DFT results

bare α-quartz SiO2(0001), dangling bonds closed as Si–O–Si bridges, etch step (*O)3SiF + HF(g) + NH3(g) → (*O)2SiF2 + *OH + NH3(g) (HF breaking the Si-O back bond, with NH3 as the proton's relay; once the site has reacted with 1 HF), 1.44 nm² cell by HSE06-D3(BJ)//r²SCAN+rVV10 with a ωB97M-V cluster correction (remark: not checked against measurements) => energy change on co-adsorbing the two unreacted molecules (negative means bound) -0.90 eV, overall reaction energy (isolated reactants to isolated products) -0.22 eV, energy of the adsorbed products relative to the separated reactants -0.73 eV, desorption energy E_des of the volatile product 0.51 eV
β-phase Si3N4 (0001) surface functionalized with NH2 at 6.0 groups/nm² and NH at 6.0 groups/nm², etch step (*N)SiF3 + HCl(g) + NH3(g) → *NH + NH3(g) + SiClF3(g) (HCl breaking the last Si-N back bond, with NH3 as the proton's relay; once the site has reacted with 2 HF), 1.50 nm² cell by HSE06-D3(BJ)//r²SCAN+rVV10 (remark: not checked against measurements; a proton is already shared or passed in the adsorbed state) => energy change on co-adsorbing the two unreacted molecules (negative means bound) -1.79 eV